Simulation summary

When the N–F complex (N_C–F_i) in 4H-silicon carbide (4H polytype, charge 0, on the C site with 4 Si at 1.89 Å, atom: Si with 1 F at 1.80 Å, 3 C at 1.89 to 1.92 Å and 1 N at 2.02 Å, 1.8 Å from the defect) is calculated with DFT-r2SCAN, the Bader charge of Si (ground state) is 2.79 e and the change in the Bader charge of Si (from the perfect crystal) is 0.06 e.
When the reaction AlFI3* → AlI3* + F* on Al/Ir-terminated IrAl(110) is calculated with optB88-vdW//rev-vdW-DF2 (remark: this method puts whole depositions too far uphill; a bond is so stretched that an adsorbate may be little more than its pieces), the reaction energy (each species adsorbed separately) is 0.76 eV.
We ran r2SCAN ΔSCF on r2SCAN+rVV10 geometries on a Si atom (bonded to 2 H and 2 Cl, and to Si of the surface) of intact adsorbed SiH2Cl2 on pristine NiSi(010) in the Pnma setting with b as the smallest lattice parameter (coverage 0.89 per nm²) (remark: its lab check passed, but had no case like this; the thin slab distorts; the surface is metastable, as it has a lower form; at best metastable, as a reacted form is lower) and found that its core-level Si 2p3/2 binding energy (from the Fermi level, calibrated to one measured line) is 100.61 eV, its core-level Si 2p3/2 binding-energy shift (relative to the substrate's own line) is 1.04 eV, its initial-state part of the Si 2p3/2 shift (relative to the substrate's own line) is 0.70 eV and its final-state (screening) part of the Si 2p3/2 shift (relative to the substrate's own line) is 0.34 eV.
We ran HSE06-D3(BJ)//r2SCAN+rVV10 on the reaction O-H* + RuO4 → O-RuO3(OH)* at a full inhibitor layer of trimethoxy(propyl)silane (bound by Si(nPr)(OMe)3 + H* → SiC5H13O2* + CH4O; 2.8 per nm²) on amorphous SiO2 surface with an OH density of 4.1 nm⁻² (1.45 nm² cell) (remark: not checked against measurements; its electronic state is in doubt; one patch of a glass that a learned potential made; the slab has a lower form) and found that its reaction energy (from the separated reactants to the adsorbed products) is 1.75 eV.